Computed values

[r²SCAN+rVV10] P4/mcc NbTe4(100) on P-4m2 AlInAs2(100) [zincblende (110)]: shortest distance across = 2.65 Å, interface dipole = -0.25 eV
[r²SCAN+rVV10] ErMg (100) [Pm-3m]/MgO (100) [Fm-3m]: shortest distance across = 2.43 Å, interface dipole = 1.89 eV